Q: What does r²SCAN give for UPuFeIr in F-43m, cubic?
A: The modulus of the U atomic spin moment with SO coupling is 1.13 μB, the modulus of the Pu atomic spin moment with SO coupling is 4.39 μB, the modulus of the Fe atomic spin moment with SO coupling is 2.86 μB, the modulus of the Ir atomic spin moment with SO coupling is 0.28 μB and the total spin moment (SOC included) is 3.14 μB per formula unit.

Task: estimate the r²SCAN result for LiYbO2 (lithium ytterbium oxide) in I41/amd, tetragonal.
Answer: modulus of the Yb atomic spin moment with SO coupling 0.86 μB and total spin moment (SOC included) 0.91 μB per formula unit

Task: estimate the r²SCAN result for SrAcCuO4 in Cmcm, orthorhombic.
Answer: modulus of the Cu atomic spin moment with SO coupling 0.75 μB

Task: estimate the r2SCAN+rVV10 result for CrTeS4 in P2/m, monoclinic.
Answer: modulus of the Cr atomic spin moment with SO coupling 2.54 μB and modulus of the S atomic spin moment with SO coupling 0.14 μB

Q: What does r2SCAN+U give for LiUCl4 in I41/a, tetragonal?
A: The modulus of the U atomic spin moment with SO coupling is 2.65 μB and the total spin moment (SOC included) is 2.90 μB per formula unit.

Q: What does r²SCAN give for FeCo6Pt in C2/m, monoclinic?
A: The modulus of the Fe atomic spin moment with SO coupling is 2.93 μB, the modulus of the Co atomic spin moment with SO coupling is 1.98 μB, the modulus of the Pt atomic spin moment with SO coupling is 0.40 μB and the total spin moment (SOC included) is 14.42 μB per formula unit.

Q: What does r²SCAN give for Th4Cm3O14 in C2/m, monoclinic?
A: The absolute local spin moment on curium including SOC is 5.64 μB.

Q: What does r²SCAN give for MnAu3 in P4/mmm, tetragonal?
A: The modulus of the Mn atomic spin moment with SO coupling is 4.24 μB.

Task: estimate the r2SCAN+rVV10 result for BaGdAuSe3 in Cmcm.
Answer: modulus of the Gd atomic spin moment with SO coupling 6.95 μB

Q: What does r²SCAN give for Ti5TaIn2 in I4/mmm, tetragonal?
A: The modulus of the Ta atomic spin moment with SO coupling is 0.21 μB.

Q: What does r²SCAN give for Cs3RbOs2O8 in P-3m1?
A: The modulus of the Os atomic spin moment with SO coupling is 0.64 μB and the modulus of the O atomic spin moment with SO coupling is 0.17 μB.

Task: estimate the r²SCAN result for W3FeB3 in Cmcm, orthorhombic.
Answer: modulus of the Fe atomic spin moment with SO coupling 1.55 μB and total spin moment (SOC included) 1.49 μB per formula unit

Task: estimate the r2SCAN+rVV10 result for Bi2MnTe4 (manganese bismuth telluride) in C2/m, monoclinic.
Answer: modulus of the Mn atomic spin moment with SO coupling 4.39 μB

Q: What does r²SCAN give for La2MnNi3Sb4 in P-4m2?
A: The modulus of the Mn atomic spin moment with SO coupling is 3.82 μB.

Q: What does r2SCAN+rVV10 give for CsYbTe4 in P4/nbm, tetragonal?
A: The modulus of the Yb atomic spin moment with SO coupling is 0.32 μB.

Q: What does r2SCAN+U give for FePuF6 in P-1, triclinic?
A: The modulus of the Fe atomic spin moment with SO coupling is 4.04 μB, the modulus of the Pu atomic spin moment with SO coupling is 4.18 μB and the total spin moment (SOC included) is 0.14 μB per formula unit.

Task: estimate the r²SCAN result for Fe4NiIrSi2 in P-4m2.
Answer: modulus of the Ni atomic spin moment with SO coupling 0.56 μB, modulus of the Ir atomic spin moment with SO coupling 0.35 μB and total spin moment (SOC included) 10.72 μB per formula unit

Task: estimate the r2SCAN+U+rVV10 result for CsTlVCl6 in C2, monoclinic.
Answer: modulus of the V atomic spin moment with SO coupling 1.02 μB and total spin moment (SOC included) 1.00 μB per formula unit

Task: estimate the r2SCAN+U result for MnFeSbO6 in P42nm, tetragonal.
Answer: modulus of the Mn atomic spin moment with SO coupling 2.66 μB and modulus of the Fe atomic spin moment with SO coupling 4.00 μB

Q: What does r2SCAN+U give for CeNiUO6 in P-31c, trigonal?
A: The modulus of the Ni atomic spin moment with SO coupling is 1.67 μB and the total spin moment (SOC included) is 2.00 μB per formula unit.

Task: estimate the r²SCAN result for CoPt3 in I4/mmm.
Answer: modulus of the Co atomic spin moment with SO coupling 2.21 μB, modulus of the Pt atomic spin moment with SO coupling 0.28 μB and total spin moment (SOC included) 2.88 μB per formula unit

Q: What does r2SCAN+rVV10 give for K2PuI4Br2 in C2/m?
A: The modulus of the Pu atomic spin moment with SO coupling is 3.93 μB.

Q: What does r2SCAN+rVV10 give for Gd7CoI12 in P1, triclinic?
A: The modulus of the Co atomic spin moment with SO coupling is 0.96 μB and the total spin moment (SOC included) is 20.97 μB per formula unit.

Task: estimate the r2SCAN+rVV10 result for Cs2AmO2Cl4 in C2/m, monoclinic.
Answer: modulus of the Am atomic spin moment with SO coupling 2.39 μB, modulus of the O atomic spin moment with SO coupling 0.15 μB and total spin moment (SOC included) 2.85 μB per formula unit